DFT results

1. TiSi2 (space group P6222), C40 structure, in tension along [10-10], other stresses relaxed: r2SCAN separation of the titanium–silicon neighbours most extended by the load at 0% applied tensile strain 2.759 Å, separation of the titanium–silicon neighbours most extended by the load at 1% applied tensile strain 2.788 Å, separation of the titanium–silicon neighbours most extended by the load at 2.5% applied tensile strain 2.831 Å, separation of the titanium–silicon neighbours most extended by the load at 5% applied tensile strain 2.905 Å, separation of the titanium–silicon neighbours most extended by the load at 7.5% applied tensile strain 2.984 Å, separation of the titanium–silicon neighbours most extended by the load at 10% applied tensile strain 3.074 Å